DFT results

Ir2SnPb [Amm2]
functional: vdW-DF-C09
remark: doubtful: it includes the strain energy of another functional's geometry
energy of mixing from IrSn and IrPb in the P63/mmc structure: 5.249 meV/atom